compound  symmetry  case  method  remark  result  observed
TaRu  P4/mmm  -1.5% uniaxial strain along [001]  DFT-PBEsol  -  optical reflectivity at a wavelength of 589 nm 51.98 %; index of refraction n for 589 nm light 4.163; extinction coefficient k at 589 nm 2.832; index of refraction n for 193 nm light 1.340; extinction coefficient k at 193 nm 3.224  -
Ca3Sc2O7  I4/mmm  -  DFT-r2SCAN  -  optical reflectivity at a wavelength of 589 nm 1.270 %; index of refraction n for 589 nm light 1.048; extinction coefficient k at 589 nm 0.227; index of refraction n for 193 nm light 2.624; extinction coefficient k at 193 nm 0.806  -
Ir4AgGa3  P4/mmm  -  DFT-PBEsol  -  optical reflectivity at a wavelength of 589 nm 51.15 %; index of refraction n for 589 nm light 3.271; extinction coefficient k at 589 nm 2.922; index of refraction n for 193 nm light 2.380; extinction coefficient k at 193 nm 2.049  -
1T-PdSe2  P-3m1  +2% uniaxial strain along [1-100]  DFT (LDA)  -  optical reflectivity at a wavelength of 589 nm 69.78 %; index of refraction n for 589 nm light 2.615; extinction coefficient k at 589 nm 4.641; index of refraction n for 193 nm light 1.781; extinction coefficient k at 193 nm 1.101  -
Li3CeSb2  P-3m1  -  DFT-PBEsol  -  optical reflectivity at a wavelength of 589 nm 44.26 %; index of refraction n for 589 nm light 3.542; extinction coefficient k at 589 nm 2.188; index of refraction n for 193 nm light 0.902; extinction coefficient k at 193 nm 2.264  -
γ-TeO2  -  [001] axis strained uniaxially by -2%  HSE06+BSE  -  optical reflectivity at a wavelength of 589 nm 16.47 %; index of refraction n for 589 nm light 2.366  unstrained TeO2 (phase not stated): refractive index = 2.35 (visible)
Cu2CdSnS4  C2  -  rev-vdW-DF2  -  optical reflectivity at a wavelength of 589 nm 33.34 %; index of refraction n for 589 nm light 2.788; extinction coefficient k at 589 nm 1.543; index of refraction n for 193 nm light 1.520; extinction coefficient k at 193 nm 1.974  -
TiNi4Au  F-43m  10 GPa  MGGAC  -  optical reflectivity at a wavelength of 589 nm 62.04 %; index of refraction n for 589 nm light 2.894; extinction coefficient k at 589 nm 3.916; index of refraction n for 193 nm light 1.105; extinction coefficient k at 193 nm 1.812  -
Se  R-3m  at 1.5 GPa  r2SCAN+D3(BJ)  doubtful: the result may have an error that comes from the set-up or the analysis  optical reflectivity at a wavelength of 589 nm 40.05 %; index of refraction n for 589 nm light 2.773; extinction coefficient k at 589 nm 2.066  Se (amorphous, glassy) at ambient pressure: refractive index = 2.78 (at 589.3 nm)
PdTe5  C2/m  -1% biaxial strain in the (001) plane  DFT-r2SCAN  -  optical reflectivity at a wavelength of 589 nm 64.21 %; index of refraction n for 589 nm light 3.335; extinction coefficient k at 589 nm 4.299; index of refraction n for 193 nm light 1.534; extinction coefficient k at 193 nm 1.463  -
PdIn  Pm-3m  (110) plane strained biaxially by +3.6%  DFT (LDA)  -  optical reflectivity at a wavelength of 589 nm 53.60 %; index of refraction n for 589 nm light 1.937; extinction coefficient k at 589 nm 2.842; index of refraction n for 193 nm light 1.275; extinction coefficient k at 193 nm 2.141  -
Lu3FeO6  Cmc21  using the La3FeO6 cell parameters  DFT-r2SCAN  -  optical reflectivity at a wavelength of 589 nm 13.09 %; index of refraction n for 589 nm light 2.134; extinction coefficient k at 589 nm 0.000; index of refraction n for 193 nm light 2.276; extinction coefficient k at 193 nm 0.702  -